Q: What does r2SCAN give for Mg3ZnGe2O8 [Cm] (remark: doubtful: the cell and its end members may not have kept one structure)?
A: The E_mix (ref. Mg2GeO4 and Zn2GeO4, both Cmc21) is 0.329 meV atom⁻¹.

Task: estimate the PBEsol result for MgZn3Ge2O8 [Cm] (remark: doubtful: the cell and its end members may not have kept one structure).
Answer: E_mix (ref. Mg2GeO4 and Zn2GeO4, both Cmc21) 2.253 meV atom⁻¹